Calculated properties

LDA on r2SCAN+rVV10 geometries predicts that an isolated slab with 5 metal-atom layers built from bulk P21/c ZrO₂ in the (111) orientation (double-sided H₂O adsorption, 5 per side per 49 Å² cell) (remark: the same calculation in r2SCAN+rVV10 missed its lab check) has a γ_surf (mean of both faces, relative to the crystal and free H2O at 0 K) of -0.9 J m⁻² and a binding energy per adsorbed H₂O relative to the pristine film (negative for favorable binding) of -1.516 eV. r2SCAN on r2SCAN+rVV10 geometries gives a freestanding (100)-oriented HfO₂ thin film 4 cation layers thick, cut from the ferroelectric orthorhombic Pca2_1 phase (bulk P ∥ c, clean slab) (remark: not checked against measurements) a γ_surf (mean of both faces) of 1.7 J m⁻², a relative energy ΔE referenced to monoclinic P21/c bulk of 715.3 meV per cation, a parent-crystal ΔE vs. bulk monoclinic (P21/c) of 61.7 meV per cation and a vacuum-level difference ΔE_vac between the two sides (absolute value) of 0.00 eV. r2SCAN+rVV10 gives a slab model of the tetragonal Hf₀.₅Zr₀.₅O₂ (101) surface (P42/nmc, free-standing, 5 cation layers) (Miller indices referred to a 3.6 × 3.6 × 5.2 Å cell, alternating Hf and Zr planes, 4 HF adsorbed per 45 Å² cell on each surface) (remark: not checked against measurements; it may have no barrier to the lower form; only metastable) a γ_surf (mean of both faces, relative to the crystal and free HF at 0 K) of -0.9 J m⁻², a formation energy relative to monoclinic P21/c bulk and gas-phase HF at 0 K of -167.7 meV per cation, a binding energy per adsorbed HF relative to the pristine film (negative for favorable binding) of -1.717 eV and an excess energy over the most stable geometry identified for the same slab of 6 meV per cation. LDA on r2SCAN+rVV10 geometries gives a free-standing (110) film of 4 cation layers cut from rutile (P42/mnm) TiO2 (2×1 cell, with 2 NH3 taken up on each face per 38 Å² cell) (remark: not checked against measurements) a γ_surf (mean of both faces, relative to the crystal and free NH3 at 0 K) of -0.2 J m⁻² and a binding energy per adsorbed NH₃ relative to the pristine film (negative for favorable binding) of -1.107 eV.